First-principles data

At the LAK on r2SCAN geometries level, an In atom (bonded to 6 O; 2.76 Å from the defect) at an O vacancy holding two H (charge 0; as two H on metals; the missing O was bonded to 1 In and 2 Ga; nearest metals Ga at 1.9 Å, Ga at 2.0 Å, In at 2.3 Å, In at 3.2 Å and Ga at 3.2 Å) in amorphous In-Ga oxide (In:Ga = 3:1) (remark: such values missed their lab check, which had only other elements; a learned potential made the glass) shows a C_Q(¹¹⁵In) of -201 MHz. At the transition-state theory on ωB97M-V//r2SCAN+rVV10 level, the etch step *In + *OH + HCl(g) → *In-Cl + H2O(g) (HCl turning OH into H2O, with its Cl going to In; once the site has reacted with 1 HCl) on a-InGaZnO4 surface, no adsorbates (1.16 nm² cell) (remark: not checked against measurements; one patch of a glass that a learned potential made; the products lie above the transition state; the reference surface relaxed to a lower form) shows a log10 of the reaction rate per free site (s⁻¹) from the gas at 1 Torr and 25 °C of 4.0, a log10 of the reaction rate per free site (s⁻¹) from the gas at 1 Torr and 250 °C of 3.3, a log10 of the reaction rate per free site (s⁻¹) from the gas at 1 Torr and 600 °C of 3.0, a log10(k/s⁻¹) from the adsorbed state at 25 °C of 4.7, a log10(k/s⁻¹) from the adsorbed state at 250 °C of 8.0 and a log10(k/s⁻¹) from the adsorbed state at 600 °C of 9.7. According to r2SCAN+rVV10 with HSE06 band edges, Zr at the As position in α-As2Te3 in #12 (on the 4i site with 6 Te neighbours at a mean 2.87 Å, with the pure elements as reservoirs) (remark: not checked against measurements) has a formation energy (EF = Eg/2) of -2.68 eV and a favored charge state for the Fermi level at the gap center of 1 e. At the r2SCAN on r2SCAN+rVV10 geometries level, an O atom (bonded to C and Hf; one of 4 alike) of intact adsorbed Hf(OEt)4 on α-cristobalite SiO2(101) with 4.9 single silanols per nm² (coverage 0.61 per nm²) (remark: at best metastable, as a reacted form is lower) shows a ground-state partial charge on O from Bader analysis of -1.23 e, a q_Bader(O) with the core hole (hole charge included) of -0.70 e, an adsorbate's uptake of Bader electrons in response to core ionisation (overstates the charge transfer) of 0.07 and a difference between the highest and lowest initial-state O 1s shifts of like atoms of 0.32 eV. At the LDA level, antipolar o-ZrO2 (Pbca) with 6.25% Y cation substitution compensated by 1.56% vacancies on the O sublattice (clamped to the polar phase's (111) plane at +3% biaxial strain, in its own lowest orientation, one quasi-random Zr30Y2O63 cell) (remark: not checked against measurements) shows a smallest pseudocubic lattice constant of 5.077 Å, a median of the three pseudocubic lattice parameters of 5.114 Å and a pseudocubic long-axis length of 5.265 Å. According to r2SCAN+rVV10 + spin-orbit coupling, an adatom of Si on free-standing monolayer 2H-WS2 (remark: such values missed their lab check) has a (2+/1+) double donor level above the valence band of -0.24 eV, a (2+/1+) double donor level below the conduction band of 1.96 eV, a (+2/+1) charge transition level relative to the vacuum level of -5.97 eV, a (1+/0) donor level above the valence band of 0.52 eV, a (1+/0) donor level below the conduction band of 1.19 eV and a (+1/0) charge transition level relative to the vacuum level of -5.20 eV. At the r²SCAN level, V on C's site in 3C-SiC in F-43m (charge +3, V relaxed off the site, like an interstitial beside a vacancy) shows a minimum principal value of the onsite force-constant tensor Φii of the vanadium atom of 25.6 eV/Å², an on-site IFC of V (intermediate axis) of 31.5 eV/Å² and a largest eigenvalue of the on-site force-constant matrix of V of 31.5 eV/Å². At the ωB97X-D3(BJ) level, an intermediate of the gas-phase reaction Ru(cyclo[CHCHCHCHN])(EtCp) + Si(NH2)4 → Ru(EtCp)(NH2) + Si(NH2)3(cyclo[NCHCHCHCH]) (singlet, whose only reacting bonds are the old Si-N and the new Ru-N; second reactant: a molecular model of an amino group; surface modeled: silicon nitride) shows a ΔS(298 K, 1 bar) relative to separated reactants of -171.9 J/(mol K) and a Hirshfeld charge of the first reactant fragment of -0.08 e. At the HSE06 level, a vacancy on the N sublattice complexed with a Si-on-N antisite in β-Si3N4 in #176 (charge -3, spin 1/2, on the N site with 3 Si at a mean 1.74 Å and the N site with 3 Si at a mean 1.74 Å, about C1 symmetry, nucleus: Si with 2 N at 1.79 to 1.83 Å and 2 Si at 2.18 to 2.34 Å, 2.34 Å from the atom with the most spin) (remark: the isotropic part lacks core polarization) shows a ²⁹Si HFC Axx (principal value of smallest magnitude) of -72.2 MHz, a ²⁹Si principal hyperfine coupling constant (intermediate in magnitude) of -77.2 MHz and a ²⁹Si HF tensor principal value Aii (largest in magnitude) of -113 MHz. At the harmonic transition-state theory on optB88-vdW//rev-vdW-DF2 level, the reaction NH* + O* → OH* + N* on Si-terminated CoSi2(111) precovered with 5.4 SiCl per nm² (1.12 nm² cell) (remark: the same calculation in rev-vdW-DF2 missed its lab check on clean surfaces' barriers; a lower minimum lies just before the saddle; only an estimate, as no saddle converged) shows a common logarithm of the rate constant of the forward reaction in s⁻¹ per site, at 200 °C and unit coverages of 8.4, a common logarithm of the rate constant of the forward reaction in s⁻¹ per site, at 300 °C and unit coverages of 9.5 and a common logarithm of the rate constant of the forward reaction in s⁻¹ per site, at 400 °C and unit coverages of 10.3. According to r²SCAN, a Ga atom (bonded to 5 O; 3.40 Å from the defect) at interstitial H (charge -1; as H on metal; nearest metals Ga at 1.7 Å, Ga at 2.0 Å, Ga at 2.2 Å, Ga at 2.7 Å and Ga at 2.9 Å) in gallium zinc oxide (amorphous, 5 Ga per 1 Zn) (remark: not checked against measurements; a learned potential made the glass; usually not the lowest form at this charge; without the cell's charged background, about 0.2 eV higher per unit of positive charge; with the core hole its sign may differ) has an initial-state contribution to the Ga 1s binding energy shift from the average over Ga atoms in the defect-free film of -0.42 eV and an initial-state Ga 1s core-level shift (CLS) from the same atom's binding energy in the pristine structure of -0.01 eV. According to r2SCAN+rVV10, charge-compensated Gd-doped tetragonal HfO2 (P42/nmc) with Gd on 12.5% of cation sites and vacancies on 3.12% of O sites (clamped to the polar phase's (001) plane at 0% biaxial strain, in its own lowest orientation, one quasi-random Hf28Gd4O62 cell) (remark: the tetragonal cell is distorted, and is tetragonal only on average) has a Bader charge of Gd (average) of 2.22 e, a Bader charge of Hf (average) of 2.73 e and a Bader charge of O (average) of -1.37 e.